| crystal | system | method | remark | result |
|---|---|---|---|---|
| an O vacancy near the interface of HfO2 on GaN(0001) | 2.1 Å into the amorphous HfO2 from interface 2, the N face, (000-1), of GaN against HfO2, at a site bonded to 3 Hf | HSE | one site in one model; a lower structure may be missing; this method missed its lab check | effective correlation energy U (charge +1) 0.37 eV |
| Ga-doped polar orthorhombic ZrO$_2$ (Pca2₁) with Ga on 6.25% of cation sites and charge-compensating vacancies on 1.56% of O sites | (001) film at -1% biaxial strain, one quasi-random Zr30Ga2O63 cell, uniform polarization reversal with the polar and spacer layers swapping roles | GGA-PBEsol | the same calculation in r2SCAN+rVV10 missed its lab check; real films switch at far lower fields | intrinsic coercive field from the path's steepest slope (forward) 6.5 MV/cm; intrinsic coercive field from the path's steepest slope (backward) 3.5 MV/cm |
| amorphous 3:2:1 indium-gallium-zinc oxide | Zn atom (bonded to 5 O; 3.75 Å from the defect) at an O vacancy (charge 0; the missing O was bonded to 1 In, 1 Ga and 2 Zn; nearest metals Ga at 1.7 Å, Zn at 2.0 Å, In at 2.4 Å, Zn at 2.5 Å and Ga at 3.2 Å) | LAK on r²SCAN geometries | such values missed their lab check; a learned potential made the glass | quadrupole coupling C_Q of ⁶⁷Zn -7.8 MHz |
| amorphous indium zinc oxide with an atomic In:Zn ratio of 2:1 | O atom (neighbours Zn at 1.89 Å (which has 4 O), In at 2.12 Å (5 O), Zn at 2.13 Å (5 O), In at 2.32 Å (6 O)), defect-free, quenched sample 7, 1 eV broadening, energy scale calibrated to ZnO's measured peak | r²SCAN with half a core hole | not checked against measurements; a learned potential made the glass | peak cross-section of the O K-edge absorption (1st of 3 peaks) 1.12 Mb; peak cross-section of the O K-edge absorption (2nd of 3 peaks) 1.11 Mb; peak cross-section of the O K-edge absorption (3rd of 3 peaks) 0.45 Mb |